1. D022 TiAl3 (I4/mmm): DFT (PBEsol) atomic volume 15.6 Å^3/atom